When Mo2TiSe6 [C2/m] (on the lattice of Zr2TiSe6) is calculated with r2SCAN+rVV10, the density of states N(E) averaged over approximately E$_{F}$ ± 0.2 eV is 0.412 states/eV per atom.